First-principles data

Crystal; Theory; Interface energy [J/m²]
GdSi/Si(110) Schottky junction, with interfacial B; r²SCAN; 0.93
TiPt3/3C-SiC(110) Schottky junction; r²SCAN; 1.45